Computed values

With r2SCAN on HSE06 geometries, we obtain for the tungsten–nitrogen complex (W_In–N_O) in IGZO (P2/m) (Ga and Zn ordered in rows, charge +1, spin 1/2, on the In site with 6 O at a mean 2.19 Å and the O site with 1 Ga and 3 In at a mean 2.15 Å, about Cs symmetry, nucleus: In with 6 O at 2.15 to 2.23 Å, 3.32 Å from the atom with the most spin, mean of 2 alike) (remark: sensitive to the k-mesh) a ¹¹⁵In nuclear quadrupole coupling constant of 171 MHz and a net unpaired spin inside the atomic Voronoi polyhedron of 0.025 electrons.
With DD-r2SCAN, we obtain for the tin–sulfur complex (Sn_Hf–S_O) in monoclinic hafnium dioxide (P21/c) (most stable geometry for each charge state) (remark: not checked against measurements) a lowest eigenvalue of the elastic dipole tensor in charge state +2, with the Fermi level at the VBM (positive for lattice expansion) of 2.5 eV, a middle principal elastic dipole moment at charge +2, Fermi level at VBM (sign convention: positive expands the crystal) of 10.6 eV and an elastic dipole tensor, max. principal value (q = +2, EF at VBM, > 0 for expansion) of 17.8 eV.
With optB88-vdW//rev-vdW-DF2, we obtain for Rh(CF3C(O)CC(CF3)O)(CO)2(ads) → Rh(CO)2(ads) + CF3C(O)CC(CF3)O(ads) on Rh(211) (remark: the same calculation in rev-vdW-DF2 missed its lab check; the barrier may be too low, as DFT didn't follow the whole path) an activation barrier relative to the adsorbed reactant of 0.81 eV.
With HSE, we obtain for the aluminum–aluminum complex (Al_Ge–Al_Ge) in argutite (germanium oxide) (charge 0, spin 1, about Cs symmetry, nucleus: Al with 6 O at 1.82 to 1.98 Å, part of the defect, 1.98 Å from the atom with the most spin) (remark: the isotropic part lacks core polarization) an aluminum-27 A-tensor principal value closest to zero of -13.4 MHz, an intermediate-magnitude principal value of the ²⁷Al hyperfine tensor of -14.4 MHz and a ²⁷Al principal hyperfine constant Aii (largest in magnitude) of -15.3 MHz.
With rev-vdW-DF2, we obtain for a bilayer of SnSSe (S-Sn-Se from the bottom) sliding from AbC AbC to AbC BcA stacking (stacking notation starts at the bottom, capitals mark anions) (remark: not checked against measurements) a lattice constant (fixed at the monolayer value) of 3.758 angstrom, a Δ(V_vac,top − V_vac,bottom) of 90.4 mV and a magnitude of ΔP_2D/2 on switching (out-of-plane dipole per unit area) of 0.400 pC/m.
With optB88-vdW//rev-vdW-DF2, we obtain for the elementary step (CH3)2NNH2(ad) → CH3N(CH2)NH2(ad) + H(ad) on acac-modified Ir(111) (ligand density 3.1 nm⁻²) (1.61 nm² cell, acac: acetylacetonate) (remark: the same calculation in rev-vdW-DF2 missed its lab check on clean surfaces' barriers; the layer has a lower arrangement that the search missed; the layer rearranges into a higher form than its reference, and a lower one may exist; the search may have missed a lower arrangement of the layer; it binds differently on the clean surface; the clean surface's cell may differ in width) a ΔETS relative to the clean surface (gas-phase reference for both) of 1.62 eV.
Calculations on the reaction Hf(CH3O)(MeCp)2(NH3)* → Hf(CH3O)(MeCp)2* + NH3* on Hf/N-terminated HfN(100) with rev-vdW-DF2 (remark: this method puts whole depositions too far uphill) yield a ΔEr (each adsorbed species calculated separately) of -0.71 eV.
With HISS, we obtain for the hydrogen–carbon complex (H_i–C_Si) in α-quartz silicon dioxide (P3221) (net spin moment: 1 μB for charge 0, 0 μB for charge -1, metastable defect configuration for charge -1) (remark: it has rearranged away from the named sites; one charge is never the lowest (negative U)) an offset ΔQ of the potential energy curve minima for charge states 0 and -1 of 2.69 amu^½ Å and a largest single-atom relaxation between charge states 0 and -1 of 0.45 angstrom.
With PW6B95-D3(BJ)//ωB97X-D3(BJ), we obtain for the gas-phase abstraction Ru(Me-amd)2(CO)2 + OH → Ru(CH3NC(CH2)NCH3)(Me-amd)(CO)2 + H2O (Me-amd: N,N'-dimethylacetamidinate) (remark: the same calculation in ωB97M-V missed its lab check on activation energies) an enthalpy of activation at 298 K (doublet pathway, from separated reactants) of -13.2 kJ mol⁻¹.
Calculations on a Ga atom (bonded to 5 O; 2.88 Å from the defect) at interstitial H (charge +1; as a hydroxyl; nearest metals Zn at 2.3 Å, Ga at 2.3 Å, Zn at 2.8 Å, Ga at 2.9 Å and Ga at 3.0 Å) in amorphous mixed oxide of indium, gallium and zinc in the atomic proportions 1:3:2 with r²SCAN (remark: such values missed their lab check; a learned potential made the glass; includes a lasting rearrangement of the glass) yield a ⁷¹Ga C_Q of -12.4 MHz and an asymmetry parameter of the nuclear quadrupole interaction of 0.69.
Calculations on the reaction 2 NiCp2(g) + 3 [Al(CH3)2Cl]2(g) + 31/6 H2(g) → Ni2Al3(s) + 3 Al(CH3)Cl2(g) + 4 CpH(g) + 2/3 C2H4(g) + 23/3 CH4(g) with rev-vdW-DF2 (remark: this method missed its lab check, putting depositions too far uphill) yield an E_elec(products) − E_elec(reactants) of -5.00 eV, a reaction free energy at 200 °C with each gas at 1 bar of -7.64 eV, a reaction free energy at 300 °C with each gas at 1 bar of -8.31 eV and a reaction free energy at 400 °C with each gas at 1 bar of -8.92 eV.
With LAK ΔSCF on r2SCAN geometries, we obtain for a Zn atom (with a share of the trapped electrons; neighbours O at 1.94, 2.12 and 2.13 Å; nearest metal Ga at 2.39 Å; 4.01 Å from the defect) at interstitial H (charge -1; as a hydroxyl; nearest metals Ga at 2.5 Å, Zn at 2.5 Å, Ga at 2.5 Å, Ga at 2.7 Å and Ga at 2.8 Å) in amorphous ternary oxide containing gallium and zinc in a mole ratio of 2 to 1 (remark: not checked against measurements; a learned potential made the glass; metals trap two of the electrons; without the cell's charged background, about 0.2 eV higher per unit of positive charge) a Zn 2p XPS binding energy shift vs. the mean over Zn atoms in the defect-free film of 0.31 eV.
Calculations on the nitrogen–aluminum complex (N_O–Al_Ti) in anatase (titania) (charge +1, spin 1/2, about Cs symmetry, nucleus: O with 1 N at 1.33 Å and 2 Ti at 2.02 to 2.16 Å, 1.33 Å from the atom with the most spin) with HSE yield an a_iso(¹⁷O) of -32.3 MHz, an anisotropic part b of the ¹⁷O hyperfine interaction (A∥ = a_iso + 2b) of -52.8 MHz, a ¹⁷O NQCC of -9.80 MHz, a nuclear quadrupole coupling asymmetry η of 0.14, a net unpaired spin inside the atomic Voronoi polyhedron of 0.292 electrons and a site-projected net spin of s character (PAW sphere) of 0.006 electrons.
Calculations on the silicon–manganese complex (Si_Ga–Mn_Ga) in hexagonal gallium(III) nitride (charge +1, spin 2, about Cs symmetry, nucleus: Ga with 4 N at 1.94 to 1.95 Å, 3.2 Å from the atom with the most spin, mean of 2 alike) with r2SCAN on HSE06 geometries yield a net unpaired spin inside the atomic Voronoi polyhedron of 0.012 electrons.
With HISS, we obtain for a regular silicon-silicon bond with extra nitrogen close to the interface between SiO2 and Si(001) (model 3) (located in Si, interface 1 at a distance of 1.6 Å) (remark: one site in one model; the defect moves or rebonds away from this site; not checked against measurements) a passivation energy relative to N2 molecules (negative if exothermic) with the Fermi level at Si midgap of -1.77 eV and an energy of the passivation reaction consuming NH3 and liberating 3/2 H2, for a Fermi level in the middle of the Si gap (negative values exothermic) of -0.54 eV.
With RPBE//r2SCAN+rVV10, we obtain for the etch reaction MnCl2(s) + 2 THF(g) → MnCl2(THF)2(g) of bulk crystalline MnCl2 (R-3m) (remark: only r2SCAN+rVV10 has a lab check's verdict) an energy of the overall reaction per atom removed of -0.03 eV.
Calculations on the recoil ejection of RuO from the surface of surface obtained by adding 11.9 O atoms per nm² to bare Ru(0001) (whole-group outward normal kick of RuO (shared ligands counted), surface bonds 9 Ru-Ru + 2 Ru-O + 2 O-Ru, Ru depth 1.20 Å below the highest atom, 0.76 nm² cell at 0 K) with r²SCAN yield a mean length of its Ru-Ru bonds to the surface before the kick of 2.69 angstrom, a mean Ru-O bond length between it and the substrate before the kick of 1.98 angstrom, a mean O-Ru bond length between it and the substrate before the kick of 1.99 angstrom, a Ru-O bond distance internal to the group, pre-kick of 1.98 angstrom, a group Bader charge q_Bader before recoil of -0.03 e and a QTAIM charge of the kicked Ru atom prior to the kick of 0.71 e.
Calculations on substitutional bismuth on the silicon site (Bi_Si) in beta-silicon nitride (charge 0, spin 1/2, about Cs symmetry, nucleus: N with 2 Si at 1.68 to 1.69 Å and 1 Bi at 2.09 Å, 3.48 Å from the atom with the most spin) with HSE (remark: this charge is never the stable one) yield a ¹⁴N Fermi contact hyperfine constant of 38.4 MHz, a ¹⁴N anisotropic hyperfine constant b (A∥ = a + 2b) of 8.18 MHz, a ¹⁴N NQCC of -2.64 MHz, a nuclear quadrupole coupling asymmetry η of 0.47, a net unpaired spin inside the atomic Voronoi polyhedron of 0.145 electrons and a site-projected net spin of s character (PAW sphere) of 0.014 electrons.
With r2SCAN+rVV10, we obtain for a manganese interstitial (Mn_i) in arsenic(III) selenide (C2/m) (remark: a lower state may be missing) a N_unpaired (q = +2) of 5, a N_unpaired (q = -1) of 4, an on-site magnetic moment of Mn in the +2 charge state, integrated over the PAW sphere of 4.31 μB and an on-site magnetic moment of Mn in the -1 charge state, integrated over the PAW sphere of 3.88 μB.
Calculations on aqueous [Cd(C6H6O7)(H2O)3] (distorted octahedral, singlet, ligand bound by 1 alcohol OH and 2 carboxyl O, protonated at carboxyl O and coordinated alcohol O; ligand, in any protonation state: citrate) with ωB97M-V/SMD//B3LYP-D4 with no outer waters yield an IAO charge on Cd of 1.59 e, a ligand IAO charge, citrate of -1.79 e, a mean IAO partial charge on the H₂O ligands of 0.07 e and an IAO charge on the most positive H of 0.435 e.
With ωB97M-V/C-PCM//B3LYP-D4, we obtain for the aqueous oxidation of the Si-Si bond of SiHF2-SiH3 (a cluster model of silicon) by ClO⁻ (3 further explicit waters, etchant at 1 mol/L, multistep oxidation) (remark: this method missed its lab check; the change with temperature is unreliable; another path, with a much lower barrier, may be taken instead; a deeper minimum may come first, from which it would be higher; rough, as its top isn't a saddle; only the oxidant's O transfer was searched, and its Cl transfer may be much faster) a log10 of the pseudo-first-order Eyring rate constant per bond in s⁻¹ at 80 °C and 1 mol/L etchant of 6.9.
Calculations on W-site Ni at the commensurate tetragonal WSi2(110)/TiN(111) heterointerface, Ti-terminated on the TiN side (solute coverage 1 atom per 0.71 nm², 4:9 coincidence cell, 0.2° rotation, TiN strained 1.2% and 0.4%) with RPBE (remark: the same calculation in r2SCAN missed its lab check; an idealized interface, with no sites tried inside the TiN; the conductor would break within itself first) yield a solute-induced change in the work of separation per solute atom in the Rice-Wang model, solute on the TiN side after fracture (negative = embrittling) of 1.42 eV.
With r2SCAN+rVV10, we obtain for Hf0.5Zr0.5O2 + 6.25 at.% Ho (cation basis), orthorhombic Pbca, antipolar, with 1.56% of O sites empty to balance the dopant charge (0 GPa, Hf15Zr15Ho2O63 quasirandom supercell, single configuration) (remark: not checked against measurements; 4f levels left out) a calculated electronic band gap (counting any defect levels) of 3.91 eV.
With r2SCAN+rVV10, we obtain for one Se atom on freestanding h-BN monolayer with a 4-atom nanopore (one B and its 3 nearest neighbours missing) (remark: not checked against measurements; roughly relaxed, and needn't be a minimum or a saddle) a constrained energy at the widest channel's bottleneck relative to the free atom of 1.76 eV.
With PBE0-D3(BJ) on r2SCAN+rVV10 geometries, we obtain for one Ne atom in glassy Zr2Al2O7 (lowest-energy interstitial site of one cell, centre 2.04 Å from the nearest pristine host atom, shortest contact with the host Ne···O 2.46 Å) (remark: not checked against measurements; a learned potential made the glass; bonds of the glass change) a ΔE_sol (free gas → dissolved state, negative if exothermic) of 0.85 eV.
With r²SCAN, we obtain for O2 as a molecular interstitial in an amorphous oxide with cation composition In:Ga = 1:5 (relative to O2 gas with EF at the conduction band minimum, for a void-adjacent site whose q = 0 configuration is triplet O2 with neither O metal-bound) (remark: a learned potential made the glass; not checked against measurements, and a related check on crystals missed; without dispersion; one site in one model) a defect formation energy, q = -1 of -0.36 eV and a defect formation energy, q = -2 of -0.87 eV.
With r2SCAN+rVV10, we obtain for a loss peak (mostly the Si-H stretch of SiH bonded to three Si) in the infrared difference spectrum (after less before, reacting groups only, field normal to the surface, 20 cm-1 line width) of the step Ga(CH3)3(g) → Ga(CH3)2* + CH3* (at two bonded surface atoms (bare Si and bare Si)) on otherwise hydrogen-terminated Si(110) surface (supercell cross-section 1.3 nm²) (remark: the product may have lower forms) a harmonic normal-mode frequency of 2158 cm⁻¹.
With r2SCAN+rVV10, we obtain for a free-standing (100) film of 8 cation layers cut from rock salt (Fm-3m) AlN (2×2 cell, with 3 H2O taken up on each face per 32 Å² cell) (remark: not checked against measurements; it may have no barrier to the lower form; sensitive to the arrangement of H; only metastable; the k-mesh can miss a band edge) an electron affinity from the bulk CBM, averaged over both surfaces of -0.45 eV.
With RPBE//rev-vdW-DF2, we obtain for TiBr4(ads) on Al3Ti(110) (Al-term., 5.7 C2H5/nm² preadsorbed) (cell cross-section 1.4 nm^2) (remark: the same calculation in rev-vdW-DF2 missed its lab check on clean surfaces) a binding energy to the surface (negative if bound) of 0.26 eV.
With r²SCAN, we obtain for an O atom (bonded to 3 Ga; 2.66 Å from the defect) at an O vacancy (charge 0; the missing O was bonded to 3 Ga; nearest metals Ga at 1.5 Å, Ga at 1.5 Å, Ga at 2.4 Å, Ga at 2.9 Å and Ga at 3.3 Å) in amorphous ternary oxide containing gallium and zinc in a mole ratio of 5 to 1 (remark: such values missed their lab check; a learned potential made the glass) a C_Q(¹⁷O) of 5.87 MHz and an asymmetry parameter of the nuclear quadrupole interaction of 0.39.
With r2SCAN ΔSCF on r2SCAN+rVV10 geometries, we obtain for an N atom (in C4H13N2Si; bonded to 2 C and Si, and to Al of the surface) of the adsorbed product of the step O-H* + SiH(NMe2)3 → O-SiH(NMe2)2* + HNMe2 on chlorinated α-Al2O3(0001), with 5.1 terminal Cl and 5.1 bridging OH per nm² (coverage 0.73 per nm²) (remark: its lab check passed, but had no case like this; the product may have lower forms) a N 1s core-level binding energy (CLBE, from the surface's pre-adsorption vacuum level, aligned to one measured peak) of 406.72 eV.
With LDA, we obtain for charge-compensated Gd-doped tetragonal Hf0.25Zr0.75O2 (P42/nmc) with Gd on 6.25% of cation sites and vacancies on 1.56% of O sites (0 GPa, Zr23Hf7Gd2O63 quasirandom supercell, single configuration) (remark: the same calculation in r2SCAN+rVV10 missed its lab check) a tr(ε^S)/3 (static, relative) of 41.0, a lowest principal clamped static permittivity ε^S of 26.0, a median principal value of the static relative permittivity tensor, constant strain of 45.7 and a largest eigenvalue of the static dielectric tensor at fixed strain of 51.2.